Computed values

PbSn$_2$O$_6$ (Pbcn) | r2SCAN | bulk elastic modulus: 171 GPa